{"compound": "tetragonal Al3 Au1 La2 Zn4", "space_group": "P-4m2, tetragonal", "method": "r2SCAN", "reflectivity at 450 nm [%]": 54, "reflectivity at 550 nm [%]": 56, "reflectivity at 633 nm [%]": 57, "reflectivity at 650 nm [%]": 57}
{"compound": "orthorhombic Ca2 La1 Zn3", "space_group": "Cmmm, orthorhombic", "method": "r2SCAN", "reflectivity at 450 nm [%]": 56, "reflectivity at 550 nm [%]": 61, "reflectivity at 633 nm [%]": 60, "reflectivity at 650 nm [%]": 60}